First-principles data

Task: estimate the r2SCAN with spin–orbit coupling result for mobile holes (h⁺) in In2AlSb3 in I-4m2, tetragonal (remark: The undoped crystal's own electrons and holes change the coefficient by 10 μV/K or more up to 10¹⁹ per cm³ at 900 K, and the second set's often at heavier doping and lower temperature too. Those values hang on the gap, and on giving electrons and holes the same relaxation time. r2SCAN usually makes a gap too narrow. HSE06 gives these bands a gap of 0.70 eV).
Answer: highest power factor over relaxation time (300 K) 4.6 ×10¹⁰ W/(m K² s), highest power factor over relaxation time (600 K) 15 ×10¹⁰ W/(m K² s) and highest power factor over relaxation time (900 K) 29 ×10¹⁰ W/(m K² s)

Task: estimate the r2SCAN with spin–orbit coupling result for mobile holes (h⁺) in Sr3Ca2Si2N6 in C2/c, monoclinic.
Answer: highest power factor over relaxation time (300 K) 6.8 ×10¹⁰ W/(m K² s), highest power factor over relaxation time (600 K) 16 ×10¹⁰ W/(m K² s) and highest power factor over relaxation time (900 K) 20 ×10¹⁰ W/(m K² s)

Q: What does r2SCAN with spin–orbit coupling give for electrons in thortveitite-type Ca2As2O7 in C2/m?
A: The highest power factor over relaxation time (300 K) is 3.0 ×10¹⁰ W/(m K² s), the highest power factor over relaxation time (600 K) is 8.2 ×10¹⁰ W/(m K² s) and the highest power factor over relaxation time (900 K) is 14 ×10¹⁰ W/(m K² s).

Task: estimate the r2SCAN with spin–orbit coupling result for mobile holes (h⁺) in lanthanum oxytelluride in I4/mmm, tetragonal.
Answer: highest power factor over relaxation time (with a coefficient of at least 100 microvolt per K, 300 K) 30 ×10¹⁰ W/(m K² s)